Relaxed structures from a DFT study of Cu on Zn's site at the Zn core of the 30° Shockley partial in ZnS (F-43m)

They can include metastable forms and reference structures, such as a clean host or a free molecule. Learned potentials proposed many of the starting structures, and made any amorphous part.

The defect in the dipole's cell (CuS288Zn287, charge -1), relaxed in r2SCAN:
576
Lattice="20.4859 -18.6917 0.9476 19.2474 18.6917 -1.1336 0 0 15.2456" pbc="T T T"
Zn 12.666 9.678 -0.458
Zn 25.904 9.763 -0.528
S 12.689 12.033 -0.458
S 25.896 12.074 -0.489
S 21.556 5.834 -0.362
Zn 17.109 6.579 -0.36
Zn 23.74 6.633 -0.422
S 17.099 8.921 -0.396
S 23.714 8.956 -0.442
Zn 19.301 9.709 -0.393
S 19.313 12.045 -0.375
Zn 14.904 12.801 -0.386
Zn 21.517 12.844 -0.404
Zn 21.622 3.504 -0.273
S 21.55 15.174 -0.339
Zn 17.172 15.936 -0.301
S 24.051 -0.392 -0.068
Zn 19.615 0.387 -0.087
Zn 12.995 0.326 -0.021
Zn 26.223 0.425 -0.032
S 22.012 -3.497 0.092
Zn 17.563 -2.726 0.092
Zn 24.208 -2.726 0.122
S 15.394 -3.517 0.168
S 28.754 -3.443 0.226
Zn 28.738 -5.809 0.312
S 13.267 -6.653 0.356
Zn 11.036 -2.732 0.389
Zn 30.998 -2.716 0.539
Zn 8.857 -5.839 0.553
S 8.84 -3.542 0.638
S 35.437 -3.546 0.629
Zn 4.516 -2.708 0.742
S 4.582 -0.375 0.849
S 31.14 -0.396 0.78
S 37.77 -0.414 0.759
Zn 35.594 0.374 0.807
Zn 2.42 0.41 0.915
Zn 9.139 0.306 0.963
S 35.748 2.707 0.984
Zn 4.835 3.515 1.094
Zn 31.416 3.591 1.122
S 9.327 2.674 1.222
S 31.451 5.9 1.184
Cu 29.262 0.629 1.321
S 29.255 2.843 1.348
Zn 7.123 6.593 1.255
S 11.562 5.759 1.417
Zn 27.028 6.687 1.356
S 27.011 8.994 1.368
Zn 24.812 12.868 1.428
Zn 11.575 3.371 1.466
S 24.855 5.856 1.48
Zn 13.766 6.543 1.497
Zn 20.435 6.606 1.542
S 13.775 8.902 1.456
S 20.413 8.939 1.512
Zn 15.982 9.682 1.506
Zn 22.609 9.736 1.469
S 16.005 12.028 1.519
S 22.61 12.062 1.494
Zn 18.214 12.817 1.534
S 16.122 2.707 1.61
S 22.74 2.719 1.64
Zn 18.307 3.485 1.637
Zn 24.903 3.534 1.556
S 18.243 5.822 1.552
S 18.259 15.155 1.598
Zn 20.472 15.96 1.577
S 20.736 -0.397 1.831
Zn 16.317 0.373 1.821
Zn 22.907 0.391 1.811
S 14.171 -0.412 1.889
S 27.37 -0.372 1.859
S 23.084 -15.945 2.026
S 18.691 -3.505 2.005
S 25.357 -3.493 2.039
Zn 20.875 -2.727 1.986
Zn 18.702 -15.177 2.059
S 18.765 -12.844 2.128
S 25.376 -12.829 2.118
Zn 20.971 -12.054 2.101
S 20.989 -9.718 2.121
Zn 23.195 -8.943 2.127
S 16.559 -6.617 2.148
S 23.187 -6.602 2.091
Zn 18.747 -5.832 2.09
Zn 25.393 -5.836 2.128
Zn 14.263 -2.73 2.07
Zn 27.56 -2.687 2.077
Zn 14.406 -12.044 2.213
S 14.396 -9.732 2.25
S 27.623 -9.738 2.194
Zn 16.586 -8.937 2.166
S 29.848 -6.613 2.232
Zn 29.837 -8.979 2.284
Zn 12.16 -5.87 2.27
S 12.127 -3.583 2.258
Zn 9.971 -8.935 2.393
S 9.955 -6.632 2.442
Zn 32.07 -5.876 2.388
S 32.109 -3.525 2.448
Zn 34.338 -2.761 2.535
S 5.579 -3.506 2.635
Zn 7.795 -2.695 2.565
S 7.835 -0.389 2.749
S 34.46 -0.418 2.694
Zn 32.286 0.407 2.668
Zn 38.874 0.391 2.672
S 1.315 -0.392 2.812
Zn 5.705 0.406 2.76
Zn 34.677 3.512 2.894
S 5.931 2.746 3.001
S 32.48 2.723 2.995
Zn 8.203 3.435 3.112
Zn 30.343 6.673 3.098
Zn 28.142 3.627 3.21
S 8.221 5.807 3.168
S 28.138 5.929 3.253
Zn 10.447 6.544 3.305
S 10.454 8.916 3.256
Zn 25.904 9.764 3.284
S 25.896 12.074 3.323
S 12.767 2.667 3.414
S 14.911 5.802 3.415
Zn 23.74 6.634 3.387
S 17.1 8.921 3.415
S 23.714 8.956 3.37
Zn 12.666 9.678 3.353
Zn 19.301 9.708 3.419
S 12.689 12.034 3.352
S 19.313 12.044 3.436
Zn 14.904 12.802 3.423
Zn 21.518 12.844 3.408
S 26.014 2.746 3.467
Zn 14.955 3.452 3.494
Zn 21.621 3.504 3.534
S 21.556 5.834 3.45
Zn 17.109 6.579 3.451
S 21.551 15.174 3.473
Zn 17.172 15.938 3.509
S 19.444 2.716 3.556
S 10.934 -0.541 3.699
S 17.449 -0.399 3.742
S 24.014 -0.4 3.743
Zn 19.615 0.387 3.723
Zn 26.159 0.423 3.656
Zn 12.995 0.326 3.791
Zn 21.996 -15.168 3.935
S 22.007 -3.501 3.904
Zn 17.562 -2.726 3.904
Zn 24.204 -2.733 3.919
S 19.781 -15.964 3.959
S 22.064 -12.829 4.004
Zn 17.678 -12.057 4.041
Zn 24.281 -12.056 4.023
S 24.305 -9.71 4.036
Zn 19.883 -8.942 4.027
S 19.864 -6.61 3.998
S 26.526 -6.595 4.046
Zn 22.061 -5.837 3.989
S 15.393 -3.517 3.979
S 28.748 -3.445 4.026
S 15.48 -12.855 4.107
S 17.685 -9.728 4.067
Zn 26.521 -8.951 4.091
Zn 15.441 -5.833 4.056
Zn 28.738 -5.817 4.117
Zn 13.287 -8.957 4.164
S 13.267 -6.653 4.168
Zn 11.036 -2.732 4.2
S 11.08 -9.712 4.285
Zn 30.983 -2.768 4.345
Zn 8.857 -5.839 4.365
S 8.84 -3.542 4.45
S 35.438 -3.544 4.437
Zn 4.516 -2.708 4.553
S 31.188 -0.404 4.618
S 37.762 -0.412 4.568
Zn 35.586 0.38 4.602
S 4.582 -0.375 4.661
Zn 2.421 0.41 4.726
Zn 9.139 0.306 4.774
S 35.743 2.71 4.792
Zn 4.835 3.516 4.906
Zn 31.459 3.585 4.907
Zn 29.236 0.621 5.022
S 9.327 2.674 5.033
S 31.444 5.887 4.991
S 29.245 2.868 5.141
Zn 7.123 6.593 5.066
S 11.562 5.76 5.229
Zn 27.024 6.685 5.164
S 27.011 8.992 5.181
Zn 24.812 12.868 5.24
Zn 11.575 3.371 5.277
S 24.853 5.858 5.293
Zn 13.766 6.544 5.308
S 13.775 8.903 5.267
S 20.412 8.939 5.323
Zn 15.982 9.682 5.317
Zn 22.608 9.736 5.281
S 16.005 12.029 5.329
S 22.61 12.062 5.306
Zn 18.214 12.817 5.345
S 16.122 2.707 5.422
Zn 18.306 3.485 5.448
Zn 24.898 3.537 5.356
S 18.243 5.822 5.364
Zn 20.435 6.606 5.353
S 18.259 15.156 5.408
Zn 20.472 15.961 5.388
S 22.739 2.722 5.452
S 20.732 -0.397 5.647
S 27.322 -0.383 5.631
Zn 16.317 0.373 5.633
Zn 22.898 0.397 5.627
S 14.171 -0.413 5.7
S 23.084 -15.944 5.838
S 18.69 -3.506 5.817
S 25.359 -3.487 5.849
Zn 20.873 -2.728 5.797
Zn 18.7 -15.177 5.87
S 18.764 -12.844 5.94
S 25.376 -12.829 5.93
Zn 20.971 -12.054 5.913
S 20.989 -9.717 5.932
Zn 23.195 -8.942 5.938
S 23.188 -6.599 5.903
Zn 18.745 -5.833 5.901
Zn 25.394 -5.837 5.938
Zn 14.262 -2.731 5.881
Zn 27.571 -2.737 5.889
Zn 14.404 -12.049 6.02
S 27.623 -9.737 6.006
Zn 16.583 -8.94 5.977
S 16.558 -6.619 5.959
S 29.848 -6.612 6.043
S 14.392 -9.737 6.06
Zn 29.838 -8.98 6.095
Zn 12.159 -5.87 6.081
S 12.126 -3.583 6.07
Zn 9.97 -8.936 6.203
Zn 32.072 -5.881 6.2
S 9.954 -6.633 6.254
S 32.108 -3.523 6.26
Zn 34.345 -2.77 6.346
S 5.579 -3.506 6.446
Zn 7.795 -2.695 6.376
S 34.479 -0.424 6.508
Zn 32.34 0.423 6.537
Zn 38.871 0.392 6.48
S 1.312 -0.391 6.622
S 7.835 -0.389 6.56
Zn 5.706 0.406 6.571
Zn 34.687 3.517 6.707
S 5.931 2.746 6.812
S 32.476 2.734 6.81
Zn 8.203 3.436 6.924
Zn 30.348 6.67 6.91
S 8.221 5.808 6.98
Zn 28.126 3.625 7.061
S 28.142 5.918 7.06
Zn 10.447 6.545 7.117
S 10.454 8.917 7.068
Zn 25.903 9.763 7.096
S 25.896 12.073 7.135
S 12.767 2.667 7.226
S 14.91 5.802 7.226
Zn 23.737 6.635 7.2
S 17.099 8.922 7.226
S 23.713 8.957 7.182
Zn 12.666 9.678 7.165
Zn 19.3 9.709 7.23
S 12.689 12.035 7.164
S 19.313 12.045 7.247
Zn 14.906 12.8 7.235
Zn 21.517 12.844 7.219
S 26.008 2.746 7.278
Zn 14.955 3.452 7.306
Zn 21.619 3.506 7.348
S 21.554 5.835 7.263
Zn 17.109 6.579 7.262
S 21.55 15.175 7.284
Zn 17.174 15.936 7.321
S 19.443 2.716 7.369
S 10.934 -0.541 7.511
Zn 19.612 0.387 7.538
Zn 26.163 0.439 7.504
S 17.448 -0.4 7.555
S 24.027 -0.399 7.55
Zn 12.995 0.326 7.603
Zn 21.995 -15.168 7.746
S 22.01 -3.499 7.715
Zn 17.562 -2.727 7.716
Zn 24.205 -2.736 7.735
S 19.779 -15.964 7.769
S 22.063 -12.829 7.815
Zn 24.281 -12.056 7.834
S 24.305 -9.709 7.848
Zn 19.882 -8.942 7.838
S 19.865 -6.609 7.809
Zn 22.061 -5.836 7.801
S 15.393 -3.518 7.791
S 28.749 -3.444 7.842
S 15.477 -12.852 7.918
Zn 17.678 -12.055 7.851
S 17.684 -9.728 7.878
Zn 26.521 -8.952 7.902
S 26.526 -6.593 7.858
Zn 15.44 -5.834 7.867
Zn 28.739 -5.825 7.931
Zn 13.286 -8.959 7.975
S 13.266 -6.655 7.979
Zn 11.036 -2.733 8.012
S 11.079 -9.716 8.095
Zn 8.856 -5.839 8.177
Zn 30.989 -2.774 8.164
S 8.84 -3.542 8.262
S 35.438 -3.546 8.25
Zn 4.515 -2.707 8.365
S 31.184 -0.401 8.437
S 37.768 -0.413 8.38
Zn 35.596 0.381 8.424
S 4.582 -0.374 8.471
Zn 2.42 0.41 8.535
Zn 9.138 0.306 8.586
S 35.743 2.711 8.605
Zn 4.835 3.516 8.717
Zn 31.465 3.595 8.736
S 9.327 2.674 8.845
S 31.445 5.893 8.805
Zn 29.254 0.623 8.939
Zn 7.123 6.593 8.877
S 29.251 2.869 8.969
S 11.562 5.76 9.04
Zn 27.026 6.68 8.978
S 27.012 8.986 8.99
Zn 11.575 3.371 9.089
S 24.854 5.856 9.104
Zn 13.766 6.543 9.12
S 13.775 8.903 9.078
S 20.411 8.939 9.135
Zn 15.982 9.682 9.129
Zn 22.607 9.737 9.093
S 16.006 12.028 9.141
S 22.609 12.062 9.118
Zn 24.811 12.869 9.051
S 16.122 2.707 9.234
Zn 24.895 3.538 9.183
S 18.242 5.822 9.175
Zn 20.433 6.607 9.166
Zn 18.215 12.817 9.157
S 18.26 15.155 9.22
Zn 20.473 15.96 9.199
S 22.739 2.719 9.263
Zn 18.306 3.485 9.261
S 27.321 -0.385 9.449
Zn 16.317 0.373 9.446
Zn 22.904 0.394 9.442
S 14.171 -0.413 9.512
S 20.737 -0.397 9.457
S 23.084 -15.944 9.648
S 18.691 -3.505 9.629
Zn 20.874 -2.728 9.61
Zn 18.702 -15.175 9.681
S 25.376 -12.828 9.741
Zn 20.971 -12.053 9.724
S 20.988 -9.716 9.743
S 23.188 -6.599 9.714
Zn 18.745 -5.833 9.713
S 25.359 -3.487 9.663
Zn 14.262 -2.731 9.693
Zn 27.57 -2.747 9.714
S 18.763 -12.843 9.751
Zn 14.407 -12.045 9.834
S 27.623 -9.736 9.817
Zn 16.584 -8.939 9.789
Zn 23.195 -8.942 9.75
S 16.558 -6.618 9.771
Zn 25.394 -5.839 9.753
S 14.392 -9.735 9.872
Zn 29.838 -8.981 9.908
S 29.848 -6.611 9.856
Zn 12.159 -5.871 9.892
S 12.126 -3.584 9.881
Zn 9.971 -8.938 10.015
Zn 32.073 -5.881 10.014
S 9.954 -6.635 10.065
S 32.108 -3.522 10.075
Zn 34.347 -2.771 10.16
Zn 7.795 -2.695 10.188
S 5.579 -3.506 10.257
S 34.48 -0.423 10.32
Zn 38.877 0.393 10.293
S 1.316 -0.392 10.433
S 7.835 -0.388 10.371
Zn 5.705 0.406 10.383
Zn 32.343 0.426 10.375
Zn 34.69 3.519 10.524
S 5.931 2.746 10.623
S 32.479 2.737 10.629
Zn 8.203 3.435 10.735
Zn 30.348 6.671 10.731
S 8.221 5.807 10.791
Zn 28.128 3.624 10.904
S 28.142 5.917 10.874
Zn 10.447 6.545 10.928
S 10.454 8.916 10.879
Zn 25.903 9.762 10.906
S 25.896 12.073 10.945
S 12.766 2.667 11.037
S 14.91 5.802 11.037
Zn 23.738 6.633 11.014
S 17.099 8.922 11.038
S 23.713 8.955 10.992
Zn 12.666 9.677 10.976
Zn 19.3 9.709 11.042
S 12.689 12.033 10.976
Zn 14.906 12.799 11.047
Zn 21.517 12.844 11.031
S 26.01 2.742 11.093
Zn 14.955 3.452 11.118
S 21.555 5.833 11.073
Zn 17.109 6.579 11.074
S 19.312 12.045 11.059
S 21.55 15.175 11.096
Zn 17.175 15.937 11.133
S 19.445 2.716 11.18
Zn 21.621 3.504 11.163
S 10.934 -0.541 11.322
Zn 26.168 0.435 11.345
S 17.452 -0.399 11.366
S 24.029 -0.4 11.363
Zn 12.994 0.326 11.414
Zn 19.617 0.387 11.351
S 22.01 -3.499 11.527
Zn 17.562 -2.726 11.527
S 19.78 -15.963 11.58
Zn 21.996 -15.167 11.558
S 22.064 -12.828 11.626
Zn 24.281 -12.056 11.646
S 19.865 -6.609 11.621
Zn 22.062 -5.836 11.614
S 15.393 -3.517 11.602
Zn 24.206 -2.736 11.555
S 15.478 -12.85 11.731
Zn 17.679 -12.054 11.664
S 17.684 -9.727 11.69
S 24.305 -9.709 11.659
Zn 26.522 -8.951 11.715
Zn 19.883 -8.941 11.65
S 26.526 -6.593 11.671
Zn 15.441 -5.834 11.679
Zn 28.739 -5.823 11.747
S 28.75 -3.443 11.658
Zn 13.287 -8.959 11.788
S 13.266 -6.654 11.79
Zn 11.036 -2.733 11.823
S 11.079 -9.716 11.907
Zn 8.856 -5.839 11.987
Zn 30.99 -2.764 11.984
S 8.84 -3.543 12.072
S 35.44 -3.547 12.061
Zn 4.515 -2.707 12.176
S 37.773 -0.413 12.189
Zn 35.603 0.383 12.237
S 4.582 -0.374 12.283
S 31.183 -0.399 12.255
Zn 2.42 0.41 12.348
Zn 9.138 0.306 12.397
S 35.746 2.713 12.419
Zn 4.835 3.516 12.528
Zn 31.464 3.59 12.566
S 31.446 5.892 12.621
S 9.327 2.674 12.656
Zn 7.123 6.593 12.689
S 29.253 2.872 12.798
Zn 27.024 6.684 12.793
S 27.011 8.991 12.8
Zn 29.273 0.624 12.861
Zn 11.575 3.371 12.9
S 11.562 5.759 12.851
S 24.854 5.852 12.914
Zn 13.766 6.543 12.931
S 13.775 8.902 12.89
S 20.412 8.939 12.946
Zn 15.981 9.682 12.941
Zn 22.608 9.736 12.904
S 22.609 12.062 12.929
Zn 24.812 12.868 12.862
S 16.122 2.707 13.045
Zn 24.903 3.532 13.008
S 18.242 5.822 12.986
Zn 20.434 6.606 12.977
S 16.005 12.028 12.954
Zn 18.214 12.817 12.969
S 18.259 15.155 13.032
Zn 20.472 15.96 13.011
S 22.742 2.718 13.075
Zn 18.306 3.485 13.072
S 14.171 -0.412 13.323
S 20.744 -0.396 13.269
S 27.318 -0.386 13.27
Zn 16.317 0.373 13.256
Zn 22.916 0.393 13.265
S 18.692 -3.504 13.44
Zn 20.876 -2.726 13.422
S 23.084 -15.944 13.459
Zn 18.703 -15.175 13.494
Zn 20.972 -12.053 13.536
S 23.188 -6.599 13.526
Zn 18.746 -5.832 13.525
S 25.36 -3.487 13.477
Zn 14.262 -2.73 13.504
Zn 27.575 -2.741 13.539
S 18.765 -12.843 13.562
S 25.376 -12.829 13.552
S 20.989 -9.716 13.555
S 27.623 -9.738 13.628
Zn 16.585 -8.938 13.601
Zn 23.196 -8.941 13.562
S 16.559 -6.618 13.582
Zn 25.395 -5.836 13.567
Zn 14.406 -12.046 13.65
S 14.393 -9.735 13.684
Zn 29.837 -8.98 13.72
S 29.847 -6.613 13.669
Zn 12.159 -5.87 13.704
S 12.126 -3.583 13.692
Zn 9.97 -8.936 13.827
Zn 32.071 -5.88 13.825
S 9.954 -6.633 13.876
S 32.111 -3.529 13.885
Zn 34.343 -2.769 13.971
Zn 7.795 -2.695 13.999
S 5.579 -3.506 14.069
S 34.495 -0.426 14.126
Zn 38.874 0.392 14.107
S 1.315 -0.392 14.246
S 7.835 -0.389 14.183
Zn 5.705 0.406 14.194
Zn 32.349 0.407 14.224
Zn 34.682 3.517 14.338
S 5.931 2.746 14.435
S 32.484 2.733 14.449
Zn 8.203 3.435 14.547
Zn 30.344 6.674 14.546
S 8.221 5.807 14.602
S 28.139 5.929 14.683
Zn 10.447 6.544 14.74
S 10.454 8.915 14.69
S 12.767 2.667 14.848
Zn 28.142 3.629 14.754
S 14.91 5.802 14.849
S 26.016 2.736 14.906
Zn 14.955 3.452 14.929
S 19.445 2.716 14.99
S 10.934 -0.541 15.133
S 17.45 -0.399 15.176
S 19.781 -15.964 15.392
Zn 21.996 -15.168 15.369
S 22.064 -12.829 15.438
S 19.866 -6.608 15.432
Zn 22.063 -5.833 15.425
S 15.482 -12.85 15.543
Zn 17.68 -12.054 15.476
Zn 24.282 -12.056 15.457
S 17.686 -9.726 15.501
S 24.305 -9.71 15.471
Zn 26.522 -8.951 15.526
Zn 19.884 -8.94 15.462
S 26.528 -6.595 15.481
Zn 15.442 -5.833 15.49
Zn 13.287 -8.957 15.6
S 11.08 -9.711 15.718
